Simulation summary

tetragonal CaLa$_{2}$Pt$_{2}$ [P4/mbm], (100) face, 4.0 Å film
functional: PET-MAD-S 1.6 (machine-learned potential)
surface energy: 1.0 J/m²

Sc3SnO [P4/mbm], (100) surface, 12.3 Å film
functional: PBEsol
surface energy: 1.4 J/m²

In2Ga2STe5 [Cm], (010) surface, 6.2 Å film
functional: r²SCAN
remark: doubtful: the cells may differ in a second way, such as a distortion that only some of them made, so their differences needn't come from the stated change
surface energy: 0.3 J/m²

rhombohedral HfTeH$_{2}$ [R3m], (11$\bar{2}$0) face, 8.9 Å film
functional: PBEsol
surface energy: 0.8 J/m²

tetragonal RhAl$_{8}$ [I4/mmm], (100) face, 16.8 Å film
functional: SCAN+rVV10
remark: doubtful: it includes the strain energy of another functional's geometry
surface energy: 1.3 J/m²

BaI4 [P-1], (100) surface, 17.2 Å film
functional: r2SCAN+D3(BJ)-ATM
remark: doubtful: it includes the strain energy of another functional's geometry
surface energy: 0.2 J/m²

orthorhombic Ag$_{2}$CuSn [Pmmn], (100) face, 4.6 Å film
functional: PET-OMat-S (machine-learned potential)
surface energy: 0.6 J/m²

orthorhombic Au$_{8}$In$_{2}$Ge [Immm], (001) face, 11.8 Å film
functional: PBEsol
surface energy: 1.0 J/m²